When La4In3 (R-3) is calculated with r2SCAN, the magnetic moment is 0.0 μ_B/atom. When C₂Nb₃Se (P6₃/mmc, No. 194) is calculated with isotropic Eliashberg theory in r²SCAN, the Tc (iso. Eliashberg, r2SCAN) is 1.3 K. When AlOY₃ (Pm3̄m, No. 221) is calculated with r2SCAN, the crystal density is 4.89 g/cm3, the decomposition energy ΔEd (compound minus competing phases) is 12 meV atom⁻¹, the cohesive energy (E_coh) is 5.24 eV atom⁻¹ and the electronic DOS g(EF) is 0.57 per eV per atom. When ordered Ga₁.₅Al₀.₅O₃ (R3̄, No. 148) is calculated with HSE06, the ΔHf is -2.2 eV atom⁻¹. We ran r²SCAN+U on the (011̄2) surface of BeNiO₂ (P3m1, No. 156) and found that its surface formation energy is 1.1 J m⁻². When BaF₆Ni₂ (P4/m, No. 83) is calculated with r²SCAN+U, the V/N is 14 Å³/atom. When BeIr (P6̄m2, No. 187) is calculated with r2SCAN, the magnetic moment is 0.0 μ_B/atom. When Mg₂Ni₄SbSn (P4/mmm, No. 123) is calculated with r2SCAN, the crystal density is 7.63 g/cm3, the cohesive energy (E_coh) is 3.70 eV atom⁻¹ and the electronic DOS g(EF) is 0.437 per eV per atom.